Simulation summary

| Compound | System | Method | Remark | gas-phase electronic energy component of the Gibbs free energy of activation at 25 °C [kJ/mol] | Continuum solvation contribution to the Gibbs energy of activation at 25 °C [kJ/mol] | ZPE contribution to ΔG‡ at 25 °C [kJ/mol] | Finite-temperature enthalpy correction to the Gibbs free energy barrier (without ZPVE) at 25 °C [kJ/mol] | ΔG‡ − ΔH‡ at 25 °C (entropic term, −TΔS‡) [kJ/mol] |
|---|---|---|---|---|---|---|---|---|
| the aqueous cleavage of the Si-O bond of Si(CH3)2-O in the ring Si(CH3)2O(SiH2O)3 (a cluster model of a low-k organosilicate) by OH⁻ | 3 further explicit waters, etchant at 1 mol/L, associative path | ωB97M-V/SMD//B3LYP-D4 | this method missed its lab check | -70.3 | 67.0 | 11.2 | -3.1 | 62.3 |
| reaction in water of the OH⁻ anion with the silicon nitride model compound Si(NH2)2F-NHSiH3 to break the Si–N bond | 6 further explicit waters, etchant at 1 mol/L, associative path | ωB97M-V/SMD//B3LYP-D4 | this method missed its lab check; ωB97M-V's Si-N barriers are far below those from measured etch rates | -64.3 | 43.7 | 11.6 | -1.2 | 55.0 |
| reaction Ge(GeH3)(OH)2-GeH3 + H2O (Ge-Ge cleavage, aqueous, Ge cluster model) | 6 further explicit waters, in pure water, direct path with no adduct | ωB97M-V/SMD//B3LYP-D4 | this method missed its lab check; ωB97M-V's barriers for Ge and SiGe are far above those from measured etch rates | 91.6 | -17.3 | 3.0 | -3.0 | 55.3 |
| aqueous H2O2/F⁻ oxidation of the Si-C bond of the cluster SiF3-CH2SiH3, modelling SiC or SiCO | 3 further explicit waters, etchant at 1 mol/L, its parts already together, multistep oxidation | ωB97M-V/SMD//B3LYP-D4 | this method missed its lab check; probably too high, as this functional overestimates saddles with a long O-O bond | 106.4 | -2.6 | -1.6 | -6.8 | 19.0 |
| aqueous oxidation of the Si-H bond of SiH(CH3)2-H (a cluster model of hydrogen-rich SiC or SiCO) by peracetic acid | 3 further explicit waters, etchant at 1 mol/L, one-step oxidation | ωB97M-V/SMD//B3LYP-D4 | this method missed its lab check; B3LYP-D4 and ωB97M-V disagree, so the saddle may be misplaced; probably too high, as this functional overestimates saddles with a long O-O bond | 108.3 | -11.3 | -5.0 | 2.8 | 41.9 |
| the aqueous cleavage of the Si-O bond of Si(OH)3-OH by water (helped by F⁻) | 3 further explicit waters, etchant at 1 mol/L, associative path | ωB97M-V/SMD//B3LYP-D4 | this method missed its lab check | -25.5 | 42.3 | 5.9 | -6.4 | 66.1 |
| Si–Si bond cleavage in the silicon cluster model SiH2F-SiH3 by OH⁻ in the presence of N(CH3)4⁺ in aqueous solution | 3 further explicit waters, etchant at 1 mol/L, its parts already together, associative path | ωB97M-V/SMD//B3LYP-D4 | this method missed its lab check; rough, as its top isn't a saddle | -54.3 | 35.8 | 2.9 | 5.2 | 37.8 |
| H3PO4-mediated Cd–Te bond scission in the CdTe model cluster Cd(OH)(H2O)2-TeH in water | 3 further explicit waters, etchant at 1 mol/L, a path on which the metal first binds the new group | ωB97M-V/SMD//B3LYP-D4 | this method missed its lab check; the metal has fewer neighbors than in many solids, so may react far more easily than its film; the metal may hold too few waters; ωB97M-V's barriers on metals are below measured ones | 100.5 | -32.0 | -12.0 | 5.3 | -9.9 |
| the aqueous cleavage of the Sn-O bond of SnF3-OSi(OH)3 (a cluster model of a silicate of Sn) by H2O2 (keeping its O-O bond) | 3 further explicit waters, etchant at 1 mol/L, a path on which the metal first binds the new group | ωB97M-V/SMD//B3LYP-D4 | this method missed its lab check; the metal has fewer neighbors than in many solids, so may react far more easily than its film; the metal may hold too few waters; ωB97M-V's barriers on metals are below measured ones; forms with a further bridge, which can be much lower, were left out | 58.3 | 13.8 | -8.9 | 2.4 | -4.7 |
| aqueous cleavage of the Si-O bond of Si(OH)2-O in the ring Si(OH)2O(SiH2O)3 (a cluster model of SiO2) by two HF | 3 further explicit waters, etchant at 1 mol/L, its parts already together, associative path | ωB97M-V/SMD//B3LYP-D4 | this method missed its lab check | 29.7 | -33.3 | 0.6 | -1.1 | 57.7 |
| ethylenediamine-assisted hydrolysis of the Si–C bond in the low-k organosilicate cluster model Si(OSiH3)(OH)2–CH3 in aqueous solution | 3 further explicit waters, etchant at 1 mol/L, associative path | ωB97M-V/SMD//B3LYP-D4 | this method missed its lab check | 72.8 | 13.1 | 5.4 | -2.3 | 58.9 |
| the aqueous cleavage of the In-P bond of In(OH)2(H2O)-PH2 (a cluster model of InP) by OH⁻ | 4 further explicit waters, etchant at 1 mol/L, hydrolysis | ωB97M-V/SMD//B3LYP-D4 | this method missed its lab check; the metal has fewer neighbors than in many solids, so may react far more easily than its film; the metal may hold too few waters; ωB97M-V's barriers on metals are below measured ones | 113.4 | -3.2 | -8.3 | 1.4 | -3.2 |